First-principles data

r²SCAN+rVV10 run on ScAs3Se6 [Pm] finished: cell volume per atom = 24.8 Å³/atom
r2SCAN run on RhTi4N3 [P63/mmc] finished: cell volume per atom = 10.9 Å³/atom
r²SCAN0 run on Li3AlF6 [R3] finished: cell volume per atom = 9.0 Å³/atom
HSEsol run on RbK2NbSe4 [I-42m] finished: cell volume per atom = 32.7 Å³/atom
r²SCAN+rVV10 run on CoC [Cmcm] finished: cell volume per atom = 8.2 Å³/atom
r²SCAN+rVV10 run on NiBBi [P21/m] finished: cell volume per atom = 16.1 Å³/atom
r2SCAN run on ordered Ta0.25Nb0.75BeB [Pmm2] finished: cell volume per atom = 10.0 Å³/atom
r2SCAN run on L21 Rh2MnAl finished: cell volume per atom = 13.6 Å³/atom
r2SCAN run on Ag2InGe [P21/m] finished: cell volume per atom = 20.4 Å³/atom
r2SCAN run on GdCu3O3 [P2/c] finished: cell volume per atom = 13.9 Å³/atom
r2SCAN run on VCu2Zn [P4/mmm] finished: cell volume per atom = 12.5 Å³/atom
r2SCAN run on Sc2Ta3Ir5 [P21/m] finished: cell volume per atom = 16.3 Å³/atom